With SevenNet-l3i5 (machine-learned potential), we obtain for rhombohedral Cd2Mg2KAs3 (R-3m, rhombohedral) a volume of 27 Å³/atom.

With HISS+SOC, we obtain for K2Ca2SbBi (P4mm) (remark: without LO-TO splitting) a highest zone-center phonon of 200 cm-1.